First-principles data

## amorphous InGaZnO4 (cooled at 3 K/ps), 24 Zn atoms, defect-free, quenched sample 3
DFT-r2SCAN results
remark: such values missed their lab check; a learned potential made the glass
average absolute nuclear quadrupole coupling constant C_Q of ⁶⁷Zn across all sites: 24.0 MHz
average absolute nuclear quadrupole coupling constant (C_Q) of ⁶⁷Zn for the 18 sites with 4-fold oxygen coordination: 25.0 MHz
average absolute nuclear quadrupole coupling constant (C_Q) of ⁶⁷Zn for the 6 sites with 5-fold oxygen coordination: 21.3 MHz